Calculated properties

compound; case; functional; remark; result
amorphous La2Si2O7; reaction La-O + CH3OH → La-OCH3 + H-O of one molecule with one La-O bond, at one 2.16 Å bond picked for a low transition state and for a low product, with the attacked La bonded to 6 O, and the leaving O to 3 La at angles of 127° and 138° to the bond, before the molecule comes; r2SCAN+rVV10; a learned potential made the glass; "atoms-in-molecules (AIM) charge on the La undergoing attack 2.17 e; QTAIM charge of the leaving O atom -1.31 e"
vitreous La2Hf2O7; reaction La-O + H2O → La-OH + H-O of one molecule with one La-O bond, at one 2.42 Å bond picked for a low transition state, with the attacked La bonded to 6 O, and the leaving O to 1 Hf and 2 La at angles of 104° and 131° to the bond, with the molecule beside it, before it reacts; r2SCAN+rVV10; "a learned potential made the glass; other bonds change too"; "atoms-in-molecules (AIM) charge on the La undergoing attack 2.19 e; QTAIM charge of the leaving O atom -1.32 e; Bader charge of the oxygen from the molecule -1.36 e; AIM charge on the hydrogen atom being transferred 0.65 e"
amorphous La2O3; reaction La-O + NH3 → La-NH2 + H-O of one molecule with one La-O bond, at one 2.55 Å bond picked for a low transition state, with the attacked La bonded to 6 O, and the leaving O to 4 La at angles of 89°, 94° and 122° to the bond, in the product; r2SCAN+rVV10; "a learned potential made the glass; other bonds change too; the attacked bond doesn't fully break"; "atoms-in-molecules (AIM) charge on the La undergoing attack 2.08 e; QTAIM charge of the leaving O atom -1.39 e; Bader charge of the nitrogen from the molecule -1.48 e; AIM charge on the hydrogen atom being transferred 0.60 e"